formula  symmetry  system  method  remark  result
bare TiN (100) substrate  -  surface Ti atom (bonded to 5 N, and to Cl of the adsorbate; 0.1 Å below the adsorbate-free surface's top heavy atom; one of 4 alike) beside the adsorbed product of the step Si2Cl6 → SiCl3* + SiCl3* (SiCl3 = trichlorosilyl), adsorbate coverage of 0.86 per nm²  r2SCAN ΔSCF on r2SCAN+rVV10 geometries  its lab check passed, but had no case like this; its calibration, in a metal, may not carry over; the product may have lower forms  Ti 2p3/2 core-level binding energy (CLBE, Fermi-level reference, aligned to one measured peak) 454.94 eV
reaction Ir(MeCp)(cod)* → Ir(cyclo[C(CH2)CHCHCHCH])(cod)* + H* on Ir(211) precovered with 7.7 CO per nm²  -  1.82 nm² cell, cod: 1,5-cyclooctadiene  rev-vdW-DF2  this method missed its lab check on clean surfaces' barriers; any barrier to entering the layer is left out  energy of the activated complex relative to the reactant in the gas phase -0.81 eV
Sc,V-codoped polar orthorhombic ZrO₂ (Pca2₁) with 6.25% Sc and 6.25% V on the cation sites  -  stress-free, one Zr₂₈Sc₂V₂O₆₄ SQS, most favourable unconstrained ferroelectric reversal path identified in a cell of 32 f.u.  r2SCAN+rVV10  -  transition-state cell volume normalised by the number of cation sites 33.91 Å3; calculated energy band gap (at the transition state) 2.46 eV
reaction Rh(C2H4)2(Cp)* → Rh(C2H4)2* + (Cp)* on Rh(111) precovered with 5.1 O per nm²  -  slab cell with a surface area of 1.57 nm²  optB88-vdW//rev-vdW-DF2  the same calculation in rev-vdW-DF2 missed its lab check on clean surfaces' barriers; the clean surface's value is doubtful; only an estimate, as no saddle converged  change in apparent activation energy relative to the clean surface, both measured from the gas phase 0.41 eV
Be-substituted Pbca Hf₀.₅Zr₀.₅O₂ (antipolar orthorhombic), Be/(all cations) = 3.12%, compensating O vacancy site fraction = 1.56%  -  polar-phase (001) in-plane lattice, ε_∥ = -2%, this phase in its lowest-energy epitaxial orientation, single quasirandom Zr₁₆Hf₁₅BeO₆₃ supercell  r2SCAN+rVV10  -  effective number of nearest neighbors of O 3.3; average bond length l_av of O 2.107 Å
wurtzite gallium nitride  P6₃mc  P_N–Beᵢ, charge +1, spin 1/2, about Cs symmetry, nucleus: Ga with 4 N at 1.93 to 2.02 Å, 3.74 Å from the atom with the most spin, mean of 2 alike  HSE06  this charge is never the stable one; the isotropic part lacks core polarization  smallest-magnitude principal value of the ⁶⁹Ga hyperfine tensor 57.3 MHz; ⁶⁹Ga principal hyperfine coupling constant (second largest in magnitude) 57.5 MHz; principal value of A(⁶⁹Ga) with the greatest magnitude 64.5 MHz
crystalline InF₃  R-3c  etch reaction InF3(s) + 2 Hacnac(g) → InF(acnac)2(g) + 2 HF(g) (acnac = 4-iminopent-2-en-2-olate)  RPBE//r2SCAN+rVV10  only r2SCAN+rVV10 has a lab check's verdict  overall reaction energy per atom removed 1.33 eV
gas-phase dissociation Co(EtCp)F⁻ → Co(EtCp) + F⁻  -  -  ωB97M-V//ωB97X-D3(BJ)  not checked against measurements  energy of dissociation at 0 K 3.26 eV